First-principles data

With MACE-MPA-0 (machine-learned potential), we obtain for a neutral Pt vacancy in HfPt2Se6 (P-3m1) (36-atom cell, from the pure elements) (remark: doubtful: it includes the strain energy of another functional's geometry) an E$_{form}$ of 2.76 eV.

Calculations on a (110)-oriented surface of TiGeSi (#15) (7.6 Å thin film) with PET-OMat-S (machine-learned potential) yield a γ$_{surf}$ of 1.76 J/m2.